Q: What does one-shot HSE06 on r²SCAN+rVV10 orbitals and geometries give for an isolated slab with 6 metal-atom layers built from bulk ferroelectric Pca21 Hf$_{0.5}$Zr$_{0.5}$O$_{2}$ in the (101) orientation (polar axis along c, alternating Hf and Zr planes, 1 OH⁻ adsorbed on the positive surface and 1 H⁺ on the negative surface per 37 Å² cell) (remark: not checked against measurements)?
A: The surface energy (mean of both faces, relative to the crystal and free H2O at 0 K) is 1.20 J/m2, the energy relative to the bulk monoclinic (P21/c) phase and free H2O at 0 K is 525.2 meV per cation, the energy of the crystal that it was cut from relative to the bulk monoclinic (P21/c) phase is 66.1 meV per cation and the energy change from the bare film (per pair of charges put on the faces, taking up H2O, negative if favorable) is -2.331 eV.

Q: What does LDA on r²SCAN+rVV10 geometries give for a substrate-free HfO$_{2}$ film 6 cation layers thick, cut parallel to the ($\bar{1}$01) plane of the monoclinic P21/c crystal (bare surfaces) (remark: not checked against measurements)?
A: The surface energy (mean of both faces) is 1.61 J/m2, the energy relative to the bulk monoclinic (P21/c) phase is 579.7 meV per cation and the magnitude of the difference between its faces' vacuum levels is 0.00 eV.